Simulation summary

Within HSEsol, monoclinic TaTi₂Se₆ (#12) ((001) biaxial strain, ε∥ = -3.6%, ε⊥ = 0) is found to have a calculated band gap of 0.0 eV.
Within DFT-HSE06, monoclinic MnRuCl₆ (#12) (in the MnRuBr₆ lattice) is found to have a net moment of 0.9 μB per atom.
cubic FePd₇ (#225) ((110) biaxial strain, ε = +0.75%) was studied in DFT-PBEsol, where its calculated band gap equals 0.0 eV.
monoclinic SbS₂ (#12) was studied in r²SCAN0, where its calculated band gap equals 2.6 eV.